Calculated properties

SevenNet-0 (machine-learned potential) gives Cs₂Na₂Mg₃CdSb₄ [Cm] a formation energy per atom of -0.48 eV atom⁻¹.
r²SCAN gives Zn4P2SbAs5 [Cm] a formation energy per atom of -0.12 eV atom⁻¹.
TM predicts that A15 niobium-germanium [Pm3̄n] has a formation energy per atom of -0.40 eV atom⁻¹.
optB88-vdW gives Fe4CoNi11 [P4/mmm] (remark: doubtful: it includes the strain energy of another functional's geometry) a formation energy per atom of -0.06 eV atom⁻¹.